Computed values

Task: estimate the PET-OMat-S (machine-learned potential) result for InGaNSb (space group R3m, #160).
Answer: formation energy 0.1 eV per atom

Task: estimate the rev-vdW-DF2 result for Ga2AsBr (space group R3m, #160) (+0.5% equibiaxial strain in (0001)).
Answer: energy relative to the unstrained cell 0.251 meV/atom and mean in-plane stress, positive in tension 0.380 GPa

Task: estimate the MACE-MPA-0 (machine-learned potential) result for MgCu2SiO4 (space group P-3m1, #164) (at p = 2 GPa).
Answer: volume 11 Å³ per atom

Task: estimate the DFT-PBEsol result for HgB2TiO6 (space group R-3, #148) (-0.75% equibiaxial strain in (0001)).
Answer: energy relative to the unstrained cell 1.136 meV/atom and mean in-plane stress, positive in tension -2.128 GPa

Task: estimate the PET-MAD-S 1.6 (machine-learned potential) result for ordered Sc0.75Al0.25N (space group P21/m, #11) (-2.4% equibiaxial strain in (001)).
Answer: energy relative to the unstrained cell 20.63 meV/atom and mean in-plane stress, positive in tension -13.62 GPa

Q: What does DFT-PBE give for ScGa2Al2N5 (space group P1)?
A: The formation energy is -0.8 eV per atom.

Task: estimate the AM05 result for CsCl-type MnAu (-3% equibiaxial strain in (111)) (remark: doubtful: differences from other cells or methods may come from unequal k-meshes, smearings or other settings).
Answer: largest spin moment on one atom 3.795 μB
In the lab, unstrained MnAu (CsCl type, tetragonally distorted at room temperature, P4/mmm) shows an ordered moment of 4.6 μB (for Mn, extrapolated to 0 K).

Task: estimate the HSE06+D3(BJ) result for a sheet of BiTeCl (-0.8% uniaxial strain along a shortest lattice vector).
Answer: computed smallest direct gap 2.502 eV

Task: estimate the DFT-PBE result for YMn2Ge2C (space group P4/mmm, #123) (under +1.5% shear between [100] and [001]).
Answer: density of states within about 0.2 eV of the Fermi level 0.636 states/eV per atom, spin polarisation near the Fermi level -21.96 %, largest spin moment on one atom 0.631 μB, energy relative to the unstrained cell 0.782 meV/atom and shear stress 1.188 GPa

Task: estimate the DFT-PBEsol result for InGaSb2 (space group P3m1).
Answer: lattice constant a 4.453 Å, lattice constant c 7.349 Å, density 5.632 g/cm³, mean distance to the nearest neighbour 2.697 Å, shortest distance from In to its first shell of neighbours 2.776 Å and longest distance from In to its first shell of neighbours 2.822 Å

Q: What does DFT-PBEsol give for cadmium iron oxide (space group I41/amd, #141) ((001) biaxial strain, ε_∥ = +2%, ε_⊥ = 0)?
A: The net magnetic moment is 0.0 μB per atom.

Q: What does SevenNet-0 (machine-learned potential) give for potassium silver gallium chloride (K2AgGaCl6) (space group Fm-3m, #225)?
A: The volume is 27 Å³ per atom.